With DFT-LDA, we obtain for HfGe$_{2}$SiO$_{8}$ (Pmmm) a calculated E$_{g}$^dir of 1.533 eV.

Calculations on Mg4HfSiO8 (C2/m) (at 12 GPa) with GGA-PBE yield a calculated E$_{g}$^dir of 3.622 eV.

Calculations on In$_{2}$PAs (P$\bar{4}$m2) with HSE yield a calculated E$_{g}$^dir of 0.634 eV.

Calculations on Al$_{3}$PAs$_{2}$ (P3m1) (+1% (0001) biaxial strain, out-of-plane dimension fixed) with GW (G0W0 from PBE) yield a calculated E$_{g}$^dir of 2.904 eV.

Calculations on BaZrSi3O9 (P-6c2) (on the lattice of BaTiSi3O9) with HSEsol yield a calculated E$_{g}$^dir of 6.721 eV.

With HSE06@PBE, we obtain for Ge$_{5}$SiN$_{8}$ (F$\bar{4}$3m) (+3% (111) biaxial strain, out-of-plane dimension fixed) a calculated E$_{g}$^dir of 2.494 eV.

With PBE0, we obtain for Zr$_{3}$N$_{4}$ (I$\bar{4}$3d) a calculated E$_{g}$^dir of 3.440 eV. Experiment gives Zr3N4 (cubic (c-Zr3N4), I-43d) a band gap of 1.6 eV.

Calculations on Zn3GeO4 (R3m) with mBJ yield a calculated E$_{g}$^dir of 2.314 eV.

With GGA-PBEsol, we obtain for MgHf$_{2}$O$_{5}$ (Cmcm) a calculated E$_{g}$^dir of 4.699 eV.

Calculations on Ce$_{2}$ZrO$_{6}$ (Immm) with HSE03 yield a calculated E$_{g}$^dir of 3.317 eV.

With PBE0, we obtain for WMo3O12 (Pm) (+1.5% biaxial strain in the (001) plane, other dimensions held) a calculated E$_{g}$^dir of 4.534 eV.

Calculations on an atomically thin sheet of GaTe with GGA-PBE yield a calculated E$_{g}$^dir of 1.628 eV.

Calculations on Pb$_{2}$Sn$_{8}$Se$_{5}$Te$_{5}$ (Cm) (biaxially strained by -0.8% in the (001) plane) with SCAN (remark: doubtful: the gap is so narrow that the bands may be crossed or inverted) yield a calculated E$_{g}$^dir of 0.186 eV.

Calculations on Rb2AuCuO4 (Amm2) with PBEsol+U yield a calculated E$_{g}$^dir of 1.205 eV.

With GGA-PBE, we obtain for Si$_{2}$CO$_{6}$ (C2) (uniaxial [010] strain of -2%) a calculated E$_{g}$^dir of 6.324 eV.

With DFT-LDA, we obtain for Ba$_{2}$TiPbO$_{6}$ (P4/mmm) a calculated E$_{g}$^dir of 1.158 eV.